First-principles data

Formula  System  Functional  Remark  Ga 2p core-level shift (CLS) from the mean Ga binding energy in the pristine film [eV]
amorphous InGaZnO4 quenched at 270 K/ps  Ga atom (neighbours O at 1.80, 1.83 and 1.90 Å; H at 1.64 Å; nearest metal Zn at 3.07 Å; 1.64 Å from the defect) at an O vacancy holding two H (charge +2; as one H on metal and a hydroxyl; the missing O was bonded to 2 Ga and 1 Zn; nearest metals Ga at 1.8 Å, Zn at 1.9 Å, Ga at 2.4 Å, In at 2.8 Å and Zn at 3.6 Å)  r2SCAN ΔSCF  not checked against measurements; a learned potential made the glass; includes a lasting rearrangement of the glass; without the cell's charged background, about 0.2 eV higher per unit of positive charge  0.31